formula	system	functional	remark	log10 of the rate of crossing the barrier in s⁻¹ (from the gas at 1 Torr, per free site, 25 °C)	log10 of the rate of crossing the barrier in s⁻¹ (from the gas at 1 Torr, per free site, 250 °C)	log10 of the rate of crossing the barrier in s⁻¹ (from the gas at 1 Torr, per free site, 600 °C)
H/Ge(110) at a coverage of one H on every top-layer Ge atom	etch step (*Ge)(*GeH)2GeF + HCl(g) → (*Ge)(*GeH)GeClF + *GeH2 (HCl breaking the Ge-Ge chain bond), 1.36 nm² supercell	transition-state theory on RPBE//r2SCAN+rVV10	r2SCAN+rVV10 missed its lab check on barriers	-30.0	-15.7	-8.0